{"compound": "2×1-reconstructed Si(001) with all other surface sites terminated by H", "system": "reaction SnCl2(g) → SnCl2* (addition to dangling bonds; the Sn atom bridges the two sites) at the two atoms of one dimer (bare Si and bare Si), periodic cell with a 2.36 nm² cross section", "method": "r2SCAN+rVV10", "zero-point correction to the reaction energy (from the separated reactants to the product) [eV]": 0.03}